Calculated properties

* tetragonal CuAl2 (copper dialuminide) (I4/mcm), suspended (100)-oriented film, 0.8 nm in thickness,, atomic layers: 8, termination: Al on both faces, as-cut spacing to next Al layer: 1.09 Å, adsorbate: ordered H on top face, coverage: 3.5 atoms/nm², temperature: 300 K, transport direction: [010]: PBEsol on rescaled r²SCAN geometries (remark: not checked against measurements) ballistic conductance per unit width 7.63 G₀/nm, ballistic conductance per unit area 0.737 ×10¹⁵ S/m², Sharvin conductance per unit area relative to the bulk value 0.773, conductivity normalised by its bulk value at the same constant τ 0.593, ballistic conductance normalized to the clean-film value in the same crystallographic direction 0.967
* amorphous mixed oxide of indium, gallium and zinc in the atomic proportions 2:1:1, O atom (bonded to 4 In at 2.06 to 2.23 Å), pristine structure from quench run 8: r²SCAN with semicore states (remark: such values missed their lab check; a learned potential made the glass) ¹⁷O C_Q 2.17 MHz
* β-gallia (C2/m), nearest-neighbor Be_Ga–Ti_Ga pair, charge +1, spin 1/2, on the Ga site with 4 O at a mean 1.84 Å and the Ga site with 6 O at a mean 2.00 Å, about Cs symmetry, nucleus: Be with 4 O at 1.59 to 1.92 Å, part of the defect, 1.92 Å from the atom with the most spin: HSE isotropic part of the beryllium-9 hyperfine coupling tensor 2.46 MHz, dipolar hyperfine coupling constant T of ⁹Be (A∥ = a_iso + 2T) -1.10 MHz, CQ(⁹Be) 1.17 MHz, asymmetry parameter η 0.43, Voronoi spin population of the atom -0.006 electrons, site-projected net spin of s character (PAW sphere) -0.002 electrons
* cubic Ir (iridium) (Fm-3m), (111) cleavage with Sn replacing Ir atoms at the fracture plane, Sn coverage 3.91 atoms nm⁻² or 1 per 4 primitive 1×1 cells, no net cell charge, cleavage through a 2.22 Å interlayer gap: RPBE on rescaled r²SCAN geometries (remark: not checked against measurements) W_sep(with Sn) − W_sep(pure) per Sn atom for rigid cleavage -1.15 eV, critical stress σc for rigid cleavage, estimated at the r²SCAN peak-stress opening 30.8 GPa, peak traction change Δσ_max/σ_max,0 relative to the pure crystal (estimated at the r²SCAN peak opening) -17.3 %
* AlSb (F-43m) at 6.25% C occupancy of the Al site (1.1×10²¹ C atoms per cm³), neutral dopants in a periodic supercell, lattice constants fixed at the undoped r2SCAN+rVV10 values, without SOC: TASK on r²SCAN geometries (remark: not checked against measurements) proportion of the CBM wavefunction residing on C 8.5 %, conduction band edge spin splitting (minority minus majority) 0.092 eV
* 2H-tungsten(IV) selenide, nearest-neighbor N_Se–O_Se pair, 2H polytype, at the measured lattice, charge -1, C3v symmetry, local vibrational mode: the 2nd highest of 5, 2-fold degenerate: r²SCAN harmonic vibrational wavenumber 555 1/cm, harmonic vibrational wavenumber (fewer displacements, as in the comparison of functionals) 557 1/cm, harmonic wavenumber after ¹⁴N → ¹⁵N isotopic substitution at the defect N atom 537 1/cm
* (0001)-oriented β-Si3N4 with 6.0 NH2 and 6.0 NH surface species per nm², band of the skeletal bend at CH bonded to two C and Hf (mixed with the bend of CH bonded to two C and Hf; 2 modes per cell) at the reacting site after the step N-H* + Hf(MeCp)2Me(OMe) → N-Hf(MeCp)2(OMe)* + CH4, computational cell 1.5 nm² in area: GGA-PBEsol (remark: not checked against measurements; the product may have lower forms) out-of-plane IR intensity per cell 6.3 km/mol
* the seventh intermediate in the aqueous cleavage of the Si-N bond of Si(NH2)2-NH in the ring Si(NH2)2NH(SiH2NH)3 (a cluster model of silicon nitride) by water (helped by H3PO4), 3 further explicit waters, etchant at 1 mol/L, associative path; at this point: adduct: ωB97M-V/SMD//B3LYP-D4 Wiberg index of the scissile Si–N bond to the leaving group 0.45, q_IAO(central Si) 1.73 e, leaving N atom charge (IAO) -0.95 e, WBI(Si–O, new bond) 0.71
* amorphous In-Ga-Zn oxide (In:Ga:Zn = 4:1:1), In atom (neighbours O at 2.12, 2.15, 2.17, 2.26 and 2.30 Å; nearest metal Ga at 3.23 Å; 1.9 Å from the defect) at an O vacancy with one H 2.0 Å away (charge 0; as H on metal; the missing O was bonded to 3 In and 1 Zn; the metals nearest to the vacant site are In at 1.9 Å, Ga at 1.9 Å, In at 2.5 Å, In at 3.0 Å and Zn at 3.0 Å): r²SCAN (remark: a learned potential made the glass; the structure isn't a minimum in HSE06; it may ionize in a larger cell; this form is never the stable one in HSE06) spin-up minus spin-down s-electron count in the atomic PAW sphere 0.041 electrons, l = 1 projected spin population in the atom's PAW augmentation sphere 0.040 electrons, d-orbital spin population in the atom's PAW sphere 0.011 electrons
* ring opening of adsorbed cyclo[CH(CH3)CH2N(CH3)2SiHO] to SiHOCH(CH2N(CH3)2)(CH3)* on Ni(111): rev-vdW-DF2 (remark: not checked against measurements) reaction energy at infinite separation of the adsorbed species 0.27 eV
* Li-V co-doped h-BN-like AlN (8.33% Li, 8.33% V of cation sites), constrained to be planar, fully relaxed Al40Li4V4N48 supercell, one special quasi-random structure: GGA-PBEsol (remark: not checked against measurements; a structure has almost no gap, so the k-mesh may be too coarse) energy referenced to the wurtzite polymorph 42.9 meV per formula unit
* clean C54-TiSi2(001), Zr atom (bonded to 3 N and 5 C, and to Si of the surface) of intact adsorbed ZrCp(NMe2)3, θ = 0.64 nm⁻²: r²SCAN+rVV10 (remark: the thin slab distorts; the surface is metastable, as it has a lower form; at best metastable, as a reacted form is lower) length of the shortest zirconium–nitrogen bond 2.32 Å, Zr-N bond length (max) 2.35 Å, length of the shortest zirconium–carbon bond 2.64 Å, Zr-C bond length (max) 2.71 Å, adsorbate–surface Zr–Si bond length 2.78 Å, vertical position with respect to the top non-H surface atom prior to adsorption 2.7 Å
* amorphous gallium zinc oxide with an atomic Ga:Zn ratio of 5:1, Zn atom (bonded to 4 O at 1.98 to 2.03 Å), pristine structure from quench run 3: r²SCAN with semicore states (remark: such values missed their lab check; a learned potential made the glass) ⁶⁷Zn quadrupolar coupling constant C_Q 21.6 MHz
* wurtzite aluminium nitride, nearest-neighbor Zn_Al–Vac_Al pair, ground-state configuration in each charge state: r²SCAN (remark: the spin is unsure; its two charges lie on unlike sites or axes; not checked against measurements) (−1/0) acceptor level above the valence band 0.88 eV, d(ET − EV)/dp, 0/-1 level -10 meV/GPa, linear pressure coefficient of E_CBM − ε(0/-1) 52 meV/GPa
* C on Si's site near the interface of nitrided SiO2 on the polar faces of 4H-SiC, Si-face 4H-SiC(0001)/nitrided SiO2 interface 1, 0.7 Å on the 4H-SiC side: TASK (remark: one site in one model; the same calculation in HSE06 missed its lab check) ε(+1/0) − E_VBM, 4H-SiC 0.04 eV, ε(0/-2) − E_VBM, 4H-SiC 2.54 eV
* cubic SrTiO3 (Pm-3m) with Nb on 6.25% of the Ti sites (1.0×10²¹ cm⁻³), periodic array of neutral dopants, at the undoped r2SCAN lattice, no spin-orbit coupling: HSE06 on r²SCAN geometries (remark: not checked against measurements; forms that distort the whole host were lower) change in VBM energy due to doping, with the host atom cores as reference -0.072 eV, unfolded spectral weight of the valence band maximum 100 %, percentage contribution of niobium to the valence band maximum (VBM) 0.0 %, change in CBM energy due to doping, with the host atom cores as reference -0.021 eV, fraction of spectral weight preserved at the conduction band edge 97 %, proportion of the CBM wavefunction residing on Nb 7.1 %
* (001) superlattice composed of the perovskites SrTiO3 and SrHfO3, 1+3 cation planes per period, relaxed, P1c1, axes of the pseudocubic cell with a ≤ b: GGA-PBEsol (remark: not checked against measurements; the cell is polar, so this may be a frozen ferroelectric's response; omits the quantum motion that keeps real SrTiO3 non-polar) ionic polarisation (point-charge model, formal valences) 7.5 μC cm⁻²
* rutile (titanium(IV) oxide), Tc_Ti center, charge -1, spin 1, about D2h symmetry, nucleus: Ti with 6 O at 1.86 to 2.05 Å, 2.84 Å from the atom with the most spin, mean of 2 alike: DD-PBE0 on HSE06 geometries (remark: hardly checked against measurements for such a metal; much of the isotropic part may be the PAW potential's error; the orbital term is left out, and may be large) ⁴⁷Ti Fermi contact term a_iso -1.10 MHz
* oxygen interstitial close to the amorphous Al2O3/amorphous InGaZnO4 interface, 1.5 Å into the amorphous InGaZnO4 from interface 2, bonded to 1 In + 2 O at charge +2, bonded to 1 Al + 1 Ga + 1 In + 1 Zn at charge -2: HISS (remark: one site in one model; not converged with the cell's size; the same calculation in HSE06 missed its lab check) E(+2/+1) − EV, with EV of amorphous InGaZnO4 1.18 eV
* amorphous SiO2 with 4.1 OH per nm², band of the symmetric C-H stretch of CH3 bonded to Si (2 modes per cell) at the reacting site after the step O-H* + SiMe3(OEt) → O-SiMe2(OEt)* + CH4, 1.5 nm² cell: r²SCAN+rVV10 (remark: one small patch, and a learned potential made the glass; the product may have lower forms) ⟨d⟩ of the stretching bonds 1.093 Å, bond-parallel Cartesian force constant k∥ between the two bonded atoms 30.3 eV/Å²
* supported Sb_2 cluster on bare TiC(100), most stable configuration found, no reaction with the surface: RPBE (remark: the same calculation in r2SCAN+rVV10 missed its lab check) average adatom–adatom binding energy per atom of the cluster, isolated-adatom reference (positive = attractive) 0.50 eV, reaction energy for cluster(N) → cluster(N−1) + isolated adatom, all adsorbed 1.01 eV, cohesive energy per atom of the adsorbed cluster, including its bonding to the surface, vs. free atoms (positive = bound) 2.53 eV
* alpha-aluminium oxide (R-3c), Li_Al center, net magnetization 2 μB (q = +2), 1 μB (q = +1): HISS (remark: such values missed their lab check) vertical optical emission energy, conduction band to defect, charge +2 before capture 6.96 eV, vertical photoionisation energy for hole release from charge state +2 2.49 eV
* tetragonal Nb4N3 (I4/mmm), H_i diffusion, tunneling neglected, fastest direction, which lies in the (001) plane, at 1 bar H2, assuming a dilute solution and no compound formation: RPBE + harmonic transition-state theory on rescaled r²SCAN geometries and vibrations (remark: not checked against measurements; a lower path may have been missed; beyond the dilute limit, so only a formal value) log₁₀ of the permeability Φ (atoms m⁻¹ s⁻¹) at 100 °C -19.0, log₁₀ of the permeability Φ (atoms m⁻¹ s⁻¹) at 400 °C -1.6
* 3C-SiC (F-43m), Al on Si's site next to C on Si's site, in its lowest form at each charge: HSE (remark: not checked against measurements) relaxation volume for q = +1, EF at the VBM -2.8 Å3, relaxation volume (charge state +1, electron reservoir at the CBM) -3.2 Å3, minimum dE_f/dε over defect orientations for biaxial tensile strain in the (001) plane, q = +1, EF at the VBM 47 meV/%, maximum dE_f/dε over defect orientations for biaxial tensile strain in the (001) plane, q = +1, EF at the VBM 66 meV/%, lowest slope of formation energy vs. tensile strain among defect orientations, uniaxial stress along [110], charge +1, Fermi level at the valence band maximum -8 meV/%, maximum strain derivative of the defect formation energy over orientations, uniaxial tension along [110], charge state +1, Fermi level at the VBM 58 meV/%
* an O vacancy in amorphous Ga-Sn-Zn oxide (Ga:Sn:Zn = 1:2:4): HSE (remark: a learned potential made the glass; not checked against measurements) standard deviation over sites of the lowest single-hop vacancy migration barrier, charge +2 0.36 eV
* gaseous SbMe2(NHMe), name: dimethyl(methylamido)antimony: binary-encounter-Bethe (BEB) theory on G0W0 levels//ωB97X-D3(BJ) (remark: not checked against measurements) total ionisation cross section σ_ion for 70 eV electrons 17.4 Å², total ionisation cross section σ_ion for 100 eV electrons 16.5 Å², total ionisation cross section σ_ion for 200 eV electrons 12.7 Å², total ionisation cross section σ_ion for 500 eV electrons 7.25 Å², total ionisation cross section σ_ion for 1000 eV electrons 4.35 Å²
* aqueous cleavage of the Si-O bond of SiF3-OAl(OH)3⁻ (a cluster model of a silicate of Al) by F⁻, 3 additional explicit water molecules, 1 M etchant, associative mechanism: ωB97M-V/SMD//B3LYP-D4 (remark: this method missed its lab check; continuum solvation is poor at so high a charge; the metal has fewer neighbors than in many solids, so may react far more easily than its film; the metal may hold too few waters; forms with a further bridge, which can be much lower, were left out) contribution of the gas-phase electronic energy to Δ‡G at T = 25 °C 230.7 kJ mol⁻¹, ΔΔG‡_solv (continuum model, 25 °C) -258.0 kJ mol⁻¹, vibrational zero-point term in the activation Gibbs energy at T = 25 °C 3.1 kJ mol⁻¹, thermal enthalpy contribution to the Gibbs free energy of activation at 25 °C -10.5 kJ mol⁻¹, −TΔS‡ at 25 °C 83.1 kJ mol⁻¹
* wet-etch step in which aqueous H2F3⁻ breaks the Si-O bond of the SiO2 cluster model Si(OSiH3)3-OSiH3, 3 additional explicit water molecules, 1 M etchant, associative mechanism: LC-ωPBE-D3(BJ)/SMD//B3LYP-D4 (remark: this method missed its lab check; the change with temperature is unreliable) log10 of the Eyring rate constant per bond (s⁻¹) at 80 °C and 1 M etchant 1.8
* low-density amorphous InGaZnO4 (4.75 g/cm³), O atom (neighbours Ga at 1.82 Å (which has 4 O), Ga at 1.85 Å (4 O), In at 2.15 Å (5 O); 3.75 Å from the defect) at an O vacancy (charge +2; the missing O was bonded to 1 In, 1 Ga and 2 Zn; nearest metals Zn at 1.9 Å, Ga at 2.2 Å, In at 2.6 Å, Zn at 2.7 Å and Zn at 3.0 Å), 1 eV line broadening, absolute energy scale set by the measured peak of ZnO: LAK with a full core hole on r²SCAN geometries (remark: such values missed their lab check; a learned potential made the glass; includes a lasting rearrangement of the glass) position of the 5th of 5 absorption peaks at the O K edge 547.0 eV
* gas-phase ion-pair formation e⁻ + SnEtCl3 → SnCl3⁻ + C2H5⁺ + e⁻: CCSD(T)//ωB97X-D3(BJ) (remark: not checked against measurements) 0 K thermochemical limit for the reaction 6.82 eV
* otherwise H-covered Si(110), band of the bend of SiH bonded to three Si (the lower in wavenumber of 2 such; one mode per cell) at the reacting site after the step Si2H6(g) → SiH3* + SiH3* (at two bonded surface atoms (bare Si and bare Ge)), 1.3 nm² cell: GGA-PBEsol (remark: the product may have lower forms) ω_harm 575 1/cm
* polar orthorhombic (Pca21) HfO2 with Mg on 6.25% of the cation sites and W on 6.25% of the cation sites, stress-free, one quasi-random Hf28Mg2W2O64 cell: DFT-LDA εr^S (static, mean) 22.0, κ along the long axis a (static, fixed strain) 19.7, b-axis static k value at fixed strain 24.1, polar-axis (c) static dielectric constant, strain-clamped 22.2